Simulation summary

PBE+D3(BJ) predicts that monoclinic Re$_4$S$_5$Se$_3$ in Pm, No. 6 has a shortest distance from Re to its first shell of neighbours of 2.362 Å and a longest distance from Re to its first shell of neighbours of 3.052 Å. rev-vdW-DF2 predicts that hexagonal Br$_8$Cd$_3$Sn in P$\bar{6}$m2, No. 187 has a hole mass (harmonic mean over directions) of 1.541 m_e. PBE+D3(BJ) predicts that tetragonal I$_2$PRb$_5$ in P4/mmm, No. 123 has a volume of 55.4 Å³ per atom. RPBE predicts that CaMg2Sb2 in P-3m1 has a lowest optical phonon at the zone centre (negative if imaginary) of 77.09 cm⁻¹. PBE gives orthorhombic indium niobate in Cmmm, No. 65 (biaxially strained by +1.2% in the (010) plane) an energy relative to the unstrained cell of 6.010 meV/atom and a mean in-plane stress, positive in tension of 5.988 GPa. PBE gives monoclinic Ge$_3$MoSi$_3$W$_2$ in Cm, No. 8 ([001] axis strained uniaxially by -0.75%) a density of states within about 0.2 eV of the Fermi level of 0.148 states/eV per atom, an energy relative to the unstrained cell of 1.018 meV/atom and a uniaxial stress, positive in tension of -3.030 GPa. PBE predicts that tetragonal Ge$_3$MnNi$_4$ in I4/mmm, No. 139 (remark: doubtful) has a density of 8.568 g/cm³, a mean distance to the nearest neighbour of 2.523 Å, a lattice constant a of 6.000 Å, a lattice constant c of 5.465 Å and a mean distance from the Ge site to its 12 nearest neighbours of 2.638 Å. PBE predicts that tetragonal Ga$_3$In$_3$LuMg in P$\bar{4}$m2, No. 115 (remark: doubtful: it includes the strain energy of another functional's geometry) has a formation energy of -0.15 eV per atom. r²SCAN predicts that monoclinic Ge$_2$SiSn in Cm, No. 8 (biaxially strained by +1% in the (001) plane) has a calculated band gap of 0.35 eV. PBE gives MgTe in Fm-3m a bulk modulus of 46 GPa. PBEsol predicts that monoclinic In$_2$N$_5$Sc$_3$ in C2/m, No. 12 ([001] axis strained by +1%, remaining dimensions unchanged) has an energy relative to the unstrained cell of 1.218 meV/atom and a uniaxial stress, positive in tension of 3.682 GPa. SevenNet-0 (machine-learned potential) gives LaCu2InO4 in C2/m (+2% biaxial strain in the (001) plane) a lowest optical phonon at the zone centre (negative if imaginary) of 74.36 cm⁻¹. PBEsol gives aphthitalite (K$_3$NaO$_8$S$_2$) (at 10 GPa) (remark: without LO-TO splitting) a highest zone-center phonon frequency of 1209 cm⁻¹. MACE-MPA-0 (machine-learned potential) predicts that monoclinic Ru$_6$Ta$_5$Ti in P2/m, No. 10 (remark: without LO-TO splitting) has a highest zone-center phonon frequency of 252 cm⁻¹. PBEsol predicts that orthorhombic Al$_2$NbTi in Pmmm, No. 47 (at 3 GPa) has a lattice constant a of 2.800 Å, a lattice constant b of 4.037 Å, a lattice constant c of 5.564 Å, a density of 5.143 g/cm³, a mean distance to the nearest neighbour of 2.765 Å and a mean distance from the Nb site to its 12 nearest neighbours of 2.818 Å. PBE predicts that orthorhombic N$_2$NbTa in Pmm2, No. 25 (biaxially strained by +2% in the (010) plane) has a lattice constant a of 2.949 Å, a lattice constant b of 2.927 Å, a lattice constant c of 5.222 Å, a density of 11.12 g/cm³, a mean distance to the nearest neighbour of 2.253 Å and a shortest distance from Nb to its first shell of neighbours of 2.258 Å.